Q: What does DFT (r2SCAN) give for the (001) facet of BaCuSi2P3 (No. 11) (Ba-terminated, with 2 P beneath, from the bulk band edges)?
A: The EA is 1.24 eV.

Q: What does hybrid DFT (HSE06) give for the (01-15) facet of CrBr3 (No. 148) (Br-terminated, with Br beneath, from the bulk band edges)?
A: The EA is 4.58 eV.

Task: estimate the DFT (r2SCAN) result for the (100) facet of InAl2N3 (No. 36) (InN-terminated, with Al beneath, from the bulk band edges).
Answer: EA 2.97 eV

Task: estimate the DFT (r2SCAN) result for the (100) facet of BaSr2GaO4F (No. 140) (Sr-terminated, with 2 O beneath, from the bulk band edges).
Answer: EA -0.31 eV

Task: estimate the hybrid DFT (HSE06) result for the (100) surface of CsTiF4 (P4/nmm) (ending in half a plane of CsF over F, from the bulk band edges).
Answer: EA 0.81 eV

Task: estimate the hybrid DFT (HSE06) result for the (110) facet of LaAgW2O8 (No. 12) (O-terminated, with O and LaAgO2 beneath, from the bulk band edges).
Answer: EA 2.82 eV

Task: estimate the hybrid DFT (HSE06) result for the (10-1) surface of CoInTiS3 (P21/m) (ending in In over S, from the bulk band edges).
Answer: EA 3.76 eV

Q: What does DFT (r2SCAN) give for the (101) surface of CsAgF3 (I4/mcm) (ending in half a plane of F over half a plane of Ag, half a plane of F and CsF, from the bulk band edges)?
A: The EA is 6.10 eV.

Task: estimate the hybrid DFT (HSE06) result for the (10-11) surface of Ba3CaPdO6 (R-3c) (ending in O over BaCa, from the bulk band edges).
Answer: EA 0.89 eV

Q: What does DFT (r2SCAN) give for the (110) facet of stannite Cu2MnSnSe4 (No. 121) (Cu2Se2-terminated, with MnSnSe2 beneath, from the bulk band edges)?
A: The EA is 5.32 eV.

Task: estimate the hybrid DFT (HSE06) result for the (100) facet of Ca4Ru2O9 (No. 14) (terminated by half a layer of Ca, with O and CaO beneath, from the bulk band edges).
Answer: EA 1.31 eV

Q: What does hybrid DFT (HSE06) give for the (001) facet of Gd2ZrO5 (No. 63) (Gd-terminated, with O beneath, from the bulk band edges)?
A: The EA is -0.61 eV.

Task: estimate the DFT (r2SCAN) result for the (110) surface of Cu2InO4 (I41/a) (ending in O over 2 Cu, from the bulk band edges).
Answer: EA 5.78 eV

Task: estimate the DFT (r2SCAN) result for the (111) facet of ZnIr2S4 (No. 227) (terminated by half a layer of Ir, with Zn beneath, from the bulk band edges).
Answer: EA 3.61 eV

Q: What does hybrid DFT (HSE06) give for the (110) facet of ordered Mg0.5Zn0.5O (No. 33) (ZnO-terminated, with ZnO beneath, from the bulk band edges)?
A: The EA is 3.65 eV.

Q: What does hybrid DFT (HSE06) give for the (001) surface of CsBi2Br7 (P-1) (ending in Br over Br and Bi, from the bulk band edges)?
A: The EA is 3.56 eV.

Q: What does DFT (r2SCAN) give for the (103) surface of AgBS2 (I-42d) (ending in Ag over S, from the bulk band edges)?
A: The EA is 3.30 eV.

Task: estimate the hybrid DFT (HSE06) result for the (010) facet of γ-TeO2 (Te-terminated, with O beneath, from the bulk band edges).
Answer: EA 2.16 eV

Task: estimate the r2SCAN+rVV10 result for the (-111) facet of Cu2C3N3H5I2 (No. 2) (H-terminated, with N beneath, from the bulk band edges).
Answer: EA 3.12 eV

Q: What does DFT (r2SCAN) give for the (01-15) facet of 3R-YCuO2 (terminated by half a layer of Cu, with YO2 beneath, from the bulk band edges)?
A: The EA is 1.56 eV.

Q: What does r2SCAN+rVV10 give for the (010) facet of ordered GeTe0.5Se0.5 (No. 26) (GeTe-terminated, with GeSe beneath, from the bulk band edges)?
A: The EA is 4.40 eV.

Task: estimate the DFT (r2SCAN) result for the (01-12) surface of Ba2SrTeO6 (R-3) (ending in O over 2 Ba, from the bulk band edges).
Answer: EA 0.22 eV

Q: What does DFT (r2SCAN) give for the (100) facet of Sr2Ge3O8 (No. 12) (Sr-terminated, with O beneath, from the bulk band edges)?
A: The EA is -0.87 eV.

Q: What does DFT (r2SCAN) give for the (10-1) facet of AlSiO3(OH) phase Egg (O-terminated, with H beneath, from the bulk band edges)?
A: The EA is 1.12 eV.